With GGA-PBEsol, we obtain for V2FePt3 (Cmmm) (remark: not the ground state) a lowest zone-centre optic mode frequency (negative when imaginary) of 87.47 cm^-1.

With PET-OMat-S (machine-learned potential), we obtain for Ta2V2CN3 (P3m1) a lowest zone-centre optic mode frequency (negative when imaginary) of 48.47 cm^-1.

With MACE-MPA-0 (machine-learned potential), we obtain for ZrAuCu (I4mm) a lowest zone-centre optic mode frequency (negative when imaginary) of 123.8 cm^-1.

Calculations on BiInSe3 (Pnma) with GGA-PBEsol yield a lowest zone-centre optic mode frequency (negative when imaginary) of 14.52 cm^-1.